Computed values

Q: What does r²SCAN+rVV10 with HSE06 band edges give for substitutional Ag on the Ga site in ordered Ga0.5Al0.5Sb (P-4m2) (an ordered alloy)?
A: The highest stable charge is 0.00 e and the lowest stable charge is -2 e.

Task: estimate the r²SCAN with HSE06 band edges result for substitutional Re on the Al site in ordered In0.5Al0.5P (P-4m2).
Answer: highest stable charge 2 e and lowest stable charge -1 e

Q: What does DD-RSH-CAM give for C on Ga's site in Ga3AlP4 (P-43m) (an ordered alloy) (remark: a further charge may be stable; this method missed its lab check)?
A: The highest stable charge is 1 e and the lowest stable charge is -1 e.

Task: estimate the HSE06 result for substitutional Cd on the Bi site in BiSbTe3 (P2/m) (an ordered alloy) (remark: this method missed its lab check).
Answer: highest stable charge 0.00 e and lowest stable charge -1 e

Q: What does DD-RSH-CAM give for Ru on Al's site in Al4Sb3As (P-43m) (an ordered alloy)?
A: The highest stable charge is 1 e.

Task: estimate the HSE06 result for Mn_Mo–H_ad defect pair in a free-standing trigonal-prismatic (2H) MoTe2 monolayer.
Answer: highest stable charge 1 e and lowest stable charge -1 e

Task: estimate the DD-RSH-CAM result for B at an interstitial site in ordered In0.25Al0.75As (P-43m) (an ordered alloy) (remark: a charge may not be stable; a lower state may be missing; a further charge may be stable; this method missed its lab check).
Answer: highest stable charge 3 e

Q: What does DD-RSH-CAM give for substitutional Ru on the Pb site in B1 PbSe (remark: this method missed its lab check)?
A: The highest stable charge is 1 e and the lowest stable charge is 0.00 e.

Q: What does DD-RSH-CAM give for substitutional Au on the In site in ordered In0.25Al0.75P (P-43m) (an ordered alloy)?
A: The highest stable charge is 1 e and the lowest stable charge is -2 e.